Computed values

1. Ca3SeC3 (space group #187): r²SCAN average volume per atom 19.0 Å^3/atom
2. ordered In0.75Ga0.25N (space group #166): r²SCAN average volume per atom 11.9 Å^3/atom
3. Cs2SnPbBr6 (space group #83): r²SCAN average volume per atom 40.0 Å^3/atom
4. Pt2AgCu4 (space group #160): GGA-PBEsol average volume per atom 13.3 Å^3/atom
5. SrHN (space group #63): HSE average volume per atom 15.0 Å^3/atom
6. ThIrAl (space group P-62m): SevenNet-0 (machine-learned potential) average volume per atom 20.9 Å^3/atom
7. Ga6Te5Se (space group #8): r2SCAN+D4 average volume per atom 29.7 Å^3/atom
8. ilmenite-type ZnTiO3 (space group R-3): GGA-PBEsol average volume per atom 10.2 Å^3/atom
9. Cs2HfBr4ClI (space group #107): HSE average volume per atom 39.5 Å^3/atom
10. Fe2Co5NiPd4 (space group #8): EAM (force field) average volume per atom 12.6 Å^3/atom
11. Ag3Cu4 (space group #69): EAM (force field) average volume per atom 14.5 Å^3/atom
12. Sr4Ni4SbAs3N2 (space group P1): GGA-PBEsol average volume per atom 19.0 Å^3/atom